With HSE, we obtain for cubic LaBe3N3 (Pm-3n) a calculated band gap Eg of 2.7 eV.